In-Ga-O in the amorphous phase (In:Ga at. ratio 2:1), In atom (bonded to 5 O; 3.63 Å from the defect) at an O vacancy holding one H (charge +1; as H on metal; the missing O was bonded to 2 In and 1 Ga; nearest metals Ga at 1.9 Å, In at 2.1 Å, In at 2.2 Å, In at 3.4 Å and In at 3.6 Å) by r2SCAN (remark: not checked against measurements; a learned potential made the glass; without the cell's charged background, about 0.2 eV higher per unit of positive charge; with the core hole its sign may differ) -> ΔE_B(In 1s, initial state) with respect to the pristine-film In average 0.15 eV, In 1s binding energy shift in the initial-state approximation, relative to the same atom without the defect 0.06 eV